Computed values

Within PBEsol + Kubo-Greenwood, randomly distributed substitutional Al on Mo sites in Mo3Al in Pm-3n, no. 223 (concentration 16% on the molybdenum sublattice, 12.0 per 100 sites overall, frozen ions, orientationally averaged) (remark: not checked against measurements) is found to have a residual resistivity of 148 μΩ cm and a residual resistivity per defect concentration of 12 μΩ cm per % of sites.